## strontium yttrium tantalate (space group P21/c, monoclinic), Ti dopant on a Ta site
r²SCAN with HSE06 band edges results
remark: further charges may be stable
transition level above valence band (0/-1): 1.25 eV
transition level below conduction band (0/-1): 4.23 eV
transition level above valence band (-1/-2): 5.26 eV
transition level below conduction band (-1/-2): 0.22 eV

## Zn4Se3S (space group P-43m), S on Se's site, in the growth that favours it most
r²SCAN with HSE06 band edges results
formation energy with Fermi level at valence band top (charge 0): 0.07 eV

## SbAs3Te6 (10-3) (space group P21/m, monoclinic), outermost layer a half layer of Te, subsurface Te, Te and As, from the bulk band edges
r²SCAN+rVV10 results
electron affinity: 4.30 eV

## sulvanite (Cu3VS4), (100) facet, outermost layer a half layer of Cu, subsurface 2 S, from the bulk band edges
HSE06 results
electron affinity: 2.95 eV

## Mg8AgZn2 (51-1) (space group C2/m, monoclinic), outermost layer Zn, subsurface 2 Mg
r²SCAN results
surface energy: 0.75 J/m2

## Ti3WIr2 (130) (space group Cmmm, orthorhombic), outermost layer a half layer of Ti, subsurface WIr2
r²SCAN results
outer atoms move out from slab middle (Ti): -0.15 Å

## Ag2B2SeS3 (space group C2), Se on B's site
r²SCAN with HSE06 band edges results
transition level above valence band (-2/-3): 2.08 eV
transition level below conduction band (-2/-3): 0.66 eV

## C18H12CuKN2O2 (010) (space group P-1, triclinic), outermost layer H, subsurface H (out of CH), a half layer of H, C, a half layer of C, C (out of C2H), a half layer of C, a half layer of C, H, CH (out of C2H), a half layer of C, H, N, a half layer of H, C (out of CH), H, 2 C, C and H
r²SCAN+rVV10 results
tensile surface stress averaged over directions: -0.1 N/m

## Cu3Nb(PO4)4 (100) (space group Pm, monoclinic), outermost layer 2 O, subsurface O and Cu
r²SCAN results
work function: 7.79 eV

## SrNiIn4 (010) (space group Cmcm, orthorhombic), outermost layer a half layer of In, subsurface In
r²SCAN results
tensile surface stress averaged over directions: 0.3 N/m

## SrBi2O6 (space group P-31m, trigonal), O interstitial
HSE06 results
transition level above valence band (+3/+2): 0.79 eV
transition level below conduction band (+3/+2): 1.98 eV
transition level above valence band (+2/+1): 0.98 eV
transition level below conduction band (+2/+1): 1.79 eV
transition level above valence band (+1/0): 1.87 eV
transition level below conduction band (+1/0): 0.90 eV

## Sr4Mn3Ge3O15 (11-20) (space group P63/m, hexagonal), outermost layer 3 O, subsurface O
r²SCAN results
work function: 6.22 eV